1. NH4GdP4O12 (C2/c): r²SCAN electrons per atom (filled shells, N 2p) 4.2, band centre from the valence band top (filled shells, N 2p) -6.76 eV, electrons per atom (filled shells, H 1s) 0.4, band centre from the valence band top (filled shells, H 1s) -6.90 eV, electrons per atom (filled shells, Gd 5d) 1.1, band centre from the valence band top (filled shells, Gd 5d) -3.56 eV
2. Sc6As3TeS2 (C2/m): r²SCAN electrons per atom (filled shells, Sc 3d) 1.9, band centre from the Fermi level (filled shells, Sc 3d) -3.26 eV, electrons per atom (filled shells, As 4s) 1.6, band centre from the Fermi level (filled shells, As 4s) -11.60 eV, electrons per atom (filled shells, As 4p) 4.1, band centre from the Fermi level (filled shells, As 4p) -3.46 eV
3. Tl3Mn2ScSe6 (C2/m): r²SCAN electrons per atom (filled shells, Se 4p) 4.7, band centre from the Fermi level (filled shells, Se 4p) -2.70 eV
4. Ni9Pt2Sb (P4/mmm): r²SCAN electrons per atom (filled shells, Sb 5p) 3.6, band centre from the Fermi level (filled shells, Sb 5p) -5.40 eV
5. CaIr4Zn8 (I4/mmm): r²SCAN electrons per atom (filled shells, Ir 5d) 8.6, band centre from the Fermi level (filled shells, Ir 5d) -2.68 eV, electrons per atom (filled shells, Zn 3d) 10, band centre from the Fermi level (filled shells, Zn 3d) -7.41 eV
6. C7H6ClN5Zn (Cc): r2SCAN+rVV10 electrons per atom (filled shells, Zn 3d) 9.9, band centre from the valence band top (filled shells, Zn 3d) -4.86 eV, electrons per atom (filled shells, C 2p) 2.8, band centre from the valence band top (filled shells, C 2p) -4.83 eV, electrons per atom (filled shells, N 2p) 3.4, band centre from the valence band top (filled shells, N 2p) -4.28 eV
7. CsBaCuF6 (C2/m): r²SCAN electrons per atom (filled shells, F 2p) 5.7, band centre from the valence band top (filled shells, F 2p) -1.90 eV
8. Hf2Ti3Sb2 (C2/m): r²SCAN electrons per atom (filled shells, Hf 5d) 3.2, band centre from the Fermi level (filled shells, Hf 5d) -1.82 eV, electrons per atom (filled shells, Ti 3d) 2.9, band centre from the Fermi level (filled shells, Ti 3d) -1.42 eV, electrons per atom (filled shells, Sb 5s) 1.5, band centre from the Fermi level (filled shells, Sb 5s) -10.48 eV
9. HfZr2Ni9 (P4/mmm): r²SCAN electrons per atom (filled shells, Hf 5d) 3.2, band centre from the Fermi level (filled shells, Hf 5d) -4.11 eV, electrons per atom (filled shells, Zr 4d) 3.2, band centre from the Fermi level (filled shells, Zr 4d) -4.04 eV, electrons per atom (filled shells, Ni 3d) 8.8, band centre from the Fermi level (filled shells, Ni 3d) -2.93 eV
10. V12CrSi3 (Pmmm): r²SCAN electrons per atom (filled shells, V 3d) 4.0, band centre from the Fermi level (filled shells, V 3d) -1.58 eV, electrons per atom (filled shells, Cr 3d) 5.2, band centre from the Fermi level (filled shells, Cr 3d) -1.77 eV, electrons per atom (filled shells, Si 3p) 3.2, band centre from the Fermi level (filled shells, Si 3p) -3.60 eV
11. NiPt2Au (P4/mmm): r²SCAN electrons per atom (filled shells, Ni 3d) 8.6, band centre from the Fermi level (filled shells, Ni 3d) -2.40 eV, electrons per atom (filled shells, Pt 5d) 9.1, band centre from the Fermi level (filled shells, Pt 5d) -3.22 eV, electrons per atom (filled shells, Au 5d) 9.7, band centre from the Fermi level (filled shells, Au 5d) -4.36 eV
12. ErPdSn (P-62m): r²SCAN electrons per atom (filled shells, Er 5d) 2.1, band centre from the Fermi level (filled shells, Er 5d) -2.52 eV, electrons per atom (filled shells, Pd 4d) 9.3, band centre from the Fermi level (filled shells, Pd 4d) -3.63 eV, electrons per atom (filled shells, Sn 5s) 1.3, band centre from the Fermi level (filled shells, Sn 5s) -7.85 eV
13. LaCo2Cu (R3m): r²SCAN electrons per atom (filled shells, Cu 3d) 9.7, band centre from the Fermi level (filled shells, Cu 3d) -3.30 eV
14. Ca2LaZn2Ge2 (R-3m): r2SCAN+rVV10 electrons per atom (filled shells, Ge 4s) 1.6, band centre from the Fermi level (filled shells, Ge 4s) -8.84 eV, electrons per atom (filled shells, Ge 4p) 3.9, band centre from the Fermi level (filled shells, Ge 4p) -2.55 eV
15. La5Ga4Al (P4/mmm): r²SCAN electrons per atom (filled shells, Ga 4p) 1.9, band centre from the Fermi level (filled shells, Ga 4p) -1.41 eV, electrons per atom (filled shells, Al 3p) 1.9, band centre from the Fermi level (filled shells, Al 3p) -1.43 eV
16. C9H8O4S (P-1): r2SCAN+rVV10 electrons per atom (filled shells, C 2p) 2.6, band centre from the valence band top (filled shells, C 2p) -5.45 eV, electrons per atom (filled shells, H 1s) 0.6, band centre from the valence band top (filled shells, H 1s) -6.50 eV, electrons per atom (filled shells, O 2p) 4.6, band centre from the valence band top (filled shells, O 2p) -4.93 eV